First-principles data

Task: estimate the HSE06, on the structure from r²SCAN result for Na9Li4Fe3Zr3Ti5O27 (space group P3).
Answer: high-frequency dielectric constant (HSE06) 3.87